crystal, space group, theory, states at Fermi level with spin-orbit coupling [per eV per atom], cohesive energy with spin-orbit coupling [eV/atom]
Ta5Ru6Al, Immm, r2SCAN meta-GGA, 0.63, 6.99